Calculated properties

ScFe$_2$Ge$_2$ (space group I4/mmm) was studied in r²SCAN, where its relative change in magnetic moment per unit volumetric strain, (dM/M)/(dV/V) equals 0.63 and its bulk modulus of elasticity equals 119 GPa. Mn4ZnSiC2 (space group P-6m2) was studied in r²SCAN, where its relative change in magnetic moment per unit volumetric strain, (dM/M)/(dV/V) equals 0.74 and its bulk modulus of elasticity equals 167 GPa. Within r²SCAN, YTaGe (space group I4/mmm) is found to have a relative change in magnetic moment per unit volumetric strain, (dM/M)/(dV/V) of -0.03 and a bulk modulus of elasticity of 107 GPa. Mg$_2$ZrAg (space group P4/mmm) was studied in r²SCAN, where its relative change in magnetic moment per unit volumetric strain, (dM/M)/(dV/V) equals 1.42 and its bulk modulus of elasticity equals 69.1 GPa. Within r²SCAN, MnPdCuAu (space group I-4m2) is found to have a relative change in magnetic moment per unit volumetric strain, (dM/M)/(dV/V) of 0.30 and a bulk modulus of elasticity of 150 GPa. Within r²SCAN, MnNi$_3$Zn$_4$ (space group Immm) is found to have a relative change in magnetic moment per unit volumetric strain, (dM/M)/(dV/V) of 0.36 and a bulk modulus of elasticity of 145 GPa. Within r²SCAN, Zn2RhO4 (space group P4122) is found to have a relative change in magnetic moment per unit volumetric strain, (dM/M)/(dV/V) of 0.06 and a bulk modulus of elasticity of 178 GPa. Within r²SCAN, Sr$_5$Ga$_2$N$_4$ (space group Cmce) is found to have a relative change in magnetic moment per unit volumetric strain, (dM/M)/(dV/V) of 1.55 and a bulk modulus of elasticity of 56.0 GPa. Within r²SCAN, FeRhF (space group P2/m) is found to have a relative change in magnetic moment per unit volumetric strain, (dM/M)/(dV/V) of 0.29 and a bulk modulus of elasticity of 126 GPa. Within r²SCAN, Pd$_4$PtAg (space group Fddd) is found to have a relative change in magnetic moment per unit volumetric strain, (dM/M)/(dV/V) of 1.09 and a bulk modulus of elasticity of 180 GPa. MgTiCu$_4$In$_2$ (space group P4/mmm) was studied in r²SCAN, where its relative change in magnetic moment per unit volumetric strain, (dM/M)/(dV/V) equals 2.36 and its bulk modulus of elasticity equals 107 GPa. Within r2SCAN+rVV10, Ca$_5$As$_3$ (space group P6$_3$/mcm) is found to have a relative change in magnetic moment per unit volumetric strain, (dM/M)/(dV/V) of -0.16 and a bulk modulus of elasticity of 44.3 GPa.